DFT results

LAK on r2SCAN geometries run on amorphous oxide with a metal composition of In:Ga:Zn = 2:1:1, Zn atom (bonded to 4 O; 3.53 Å from the defect) at an O vacancy (charge 0; the missing O was bonded to 2 In, 1 Ga and 1 Zn; nearest metals Zn at 1.4 Å, In at 2.3 Å, In at 2.4 Å, Ga at 2.4 Å and Zn at 3.5 Å) (remark: such values missed their lab check; a learned potential made the glass; it may ionize in a larger cell) finished: quadrupole coupling C_Q of ⁶⁷Zn = 21.2 MHz
HSE06 on r2SCAN geometries run on amorphous In-Ga-Zn oxide (In:Ga:Zn = 1:1:2), Zn atom (bonded to 4 O; to 5 O without the defect; 2.42 Å from the defect) at an O vacancy holding two H (charge +2; as one H on metal and a hydroxyl; the missing O was bonded to 1 In, 1 Ga and 2 Zn; nearest metals In at 2.0 Å, Zn at 2.2 Å, Zn at 2.4 Å, Ga at 2.6 Å and Zn at 3.5 Å) (remark: such values missed their lab check; a learned potential made the glass; includes a lasting rearrangement of the glass) finished: quadrupole coupling C_Q of ⁶⁷Zn = -22.2 MHz
LAK on r2SCAN geometries run on glassy InGaZnO₄, Zn atom (bonded to 4 O at 1.88 to 2.05 Å), defect-free, quenched sample 4 (remark: such values missed their lab check; a learned potential made the glass) finished: quadrupole coupling C_Q of ⁶⁷Zn = -23.1 MHz
r2SCAN run on amorphous oxide with a metal composition of In:Ga:Zn = 5:1:6, Zn atom (bonded to 4 O; 3.74 Å from the defect) at an O vacancy holding one H (charge +1; as H on metal; the missing O was bonded to 1 In, 1 Ga and 1 Zn; nearest metals Ga at 1.8 Å, Zn at 2.0 Å, In at 2.5 Å, Zn at 3.3 Å and In at 3.8 Å) (remark: such values missed their lab check; a learned potential made the glass) finished: quadrupole coupling C_Q of ⁶⁷Zn = 38.2 MHz, field-gradient asymmetry η = 0.43
LAK on r2SCAN geometries run on amorphous In-Ga-Zn oxide (In:Ga:Zn = 4:2:3), Zn atom (bonded to 5 O at 2.00 to 2.26 Å), defect-free, quenched sample 5 (remark: such values missed their lab check; a learned potential made the glass) finished: quadrupole coupling C_Q of ⁶⁷Zn = 21.5 MHz
HSE06 on r2SCAN geometries run on amorphous oxide with a metal composition of In:Ga:Zn = 1:1:4, Zn atom (neighbours O at 1.89, 1.90 and 1.95 Å; nearest metal Zn at 3.11 Å; 2.48 Å from the defect) at an O vacancy (charge +2; the missing O was bonded to 1 In and 3 Zn; nearest metals In at 1.6 Å, Zn at 2.5 Å, Zn at 2.5 Å, Zn at 2.7 Å and Ga at 3.0 Å) (remark: such values missed their lab check; a learned potential made the glass) finished: quadrupole coupling C_Q of ⁶⁷Zn = 50.2 MHz, field-gradient asymmetry η = 0.17
HSE06 on r2SCAN geometries run on amorphous oxide with a metal composition of In:Ga:Zn = 1:3:2, Zn atom (bonded to 5 O; to 4 O without the defect; 3.07 Å from the defect) at an O vacancy holding two H (charge 0; as two H on metals; the missing O was bonded to 1 Ga and 3 Zn; nearest metals Ga at 1.8 Å, Zn at 2.0 Å, Zn at 2.2 Å, Zn at 2.2 Å and Ga at 3.0 Å) (remark: such values missed their lab check; a learned potential made the glass) finished: quadrupole coupling C_Q of ⁶⁷Zn = -18.5 MHz
LAK on r2SCAN geometries run on amorphous In-Ga-Zn oxide (In:Ga:Zn = 2:1:2), Zn atom (neighbours O at 1.94, 1.95 and 2.08 Å; H at 1.70 Å; nearest metal Zn at 2.75 Å; 1.7 Å from the defect) at interstitial H (charge -1; as H on metal; nearest metals Zn at 1.7 Å, In at 1.8 Å, In at 2.4 Å, In at 3.1 Å and Zn at 3.6 Å) (remark: such values missed their lab check; a learned potential made the glass; usually not the lowest form at this charge) finished: quadrupole coupling C_Q of ⁶⁷Zn = -21.9 MHz, field-gradient asymmetry η = 0.64
HSE06 on r2SCAN geometries run on amorphous Ga-Zn oxide (Ga:Zn = 1:1), Zn atom (bonded to 4 O; 2.45 Å from the defect) at interstitial H (charge +1; as a hydroxyl; nearest metals Zn at 2.4 Å, Zn at 2.4 Å, Zn at 2.5 Å, Ga at 2.6 Å and Ga at 2.7 Å) (remark: such values missed their lab check; a learned potential made the glass; includes a lasting rearrangement of the glass) finished: quadrupole coupling C_Q of ⁶⁷Zn = 15.2 MHz
r2SCAN run on amorphous oxide with a metal composition of In:Ga:Zn = 2:1:3, Zn atom (bonded to 5 O; 3.39 Å from the defect) at interstitial H (charge -1; as a hydroxyl; nearest metals Zn at 2.5 Å, Zn at 2.6 Å, In at 2.7 Å, In at 2.9 Å and Zn at 2.9 Å) (remark: such values missed their lab check; a learned potential made the glass; it may ionize in a larger cell; metals trap two of the electrons, and in HSE06 such forms are almost never as stable as charge +1) finished: quadrupole coupling C_Q of ⁶⁷Zn = -27.5 MHz, field-gradient asymmetry η = 0.53
r2SCAN run on amorphous Ga-Zn oxide (Ga:Zn = 1:5), Zn atom (bonded to 4 O; 4.00 Å from the defect) (the higher in coupling of 2 such) at an O vacancy holding one H (charge -1; as H on metal; the missing O was bonded to 1 Ga and 3 Zn; nearest metals Zn at 1.4 Å, Zn at 1.9 Å, Zn at 2.0 Å, Ga at 2.3 Å and Zn at 3.3 Å) (remark: such values missed their lab check; a learned potential made the glass; it may ionize in a larger cell; metals trap two of the electrons, and in HSE06 such forms are almost never as stable as charge +1) finished: quadrupole coupling C_Q of ⁶⁷Zn = 27.0 MHz, field-gradient asymmetry η = 0.44
LAK on r2SCAN geometries run on a-InZnO (In:Zn = 1:2), Zn atom (bonded to 4 O; 3.12 Å from the defect) at interstitial H (charge +1; as a hydroxyl; nearest metals Zn at 2.5 Å, In at 2.5 Å, In at 2.7 Å, In at 2.7 Å and In at 2.8 Å) (remark: such values missed their lab check; a learned potential made the glass) finished: quadrupole coupling C_Q of ⁶⁷Zn = 22.0 MHz
r2SCAN run on a-InZnO (In:Zn = 1:3), Zn atom (neighbours O at 1.86, 1.92 and 2.01 Å; nearest metal Zn at 2.91 Å; 2.82 Å from the defect) at interstitial H (charge +1; as a hydroxyl; nearest metals Zn at 2.3 Å, In at 2.7 Å, Zn at 2.7 Å, Zn at 2.8 Å and In at 2.8 Å) (remark: such values missed their lab check; a learned potential made the glass) finished: quadrupole coupling C_Q of ⁶⁷Zn = 41.9 MHz, field-gradient asymmetry η = 0.46
LAK on r2SCAN geometries run on amorphous In-Ga-Zn oxide (In:Ga:Zn = 2:2:1), Zn atom (bonded to 4 O at 1.93 to 1.96 Å), defect-free, quenched sample 8 (remark: such values missed their lab check; a learned potential made the glass) finished: quadrupole coupling C_Q of ⁶⁷Zn = -7.7 MHz
HSE06 on r2SCAN geometries run on a-InZnO (In:Zn = 1:1), Zn atom (bonded to 4 O; 3.79 Å from the defect) at an O vacancy (charge 0; the missing O was bonded to 2 In and 1 Zn; nearest metals In at 1.7 Å, Zn at 2.0 Å, In at 2.2 Å, In at 3.1 Å and Zn at 3.8 Å) (remark: such values missed their lab check; a learned potential made the glass) finished: quadrupole coupling C_Q of ⁶⁷Zn = 20.2 MHz
HSE06 on r2SCAN geometries run on a-GaZnO (Ga:Zn = 2:1), Zn atom (bonded to 4 O at 1.88 to 2.07 Å), defect-free, quenched sample 1 (remark: such values missed their lab check; a learned potential made the glass) finished: quadrupole coupling C_Q of ⁶⁷Zn = -29.8 MHz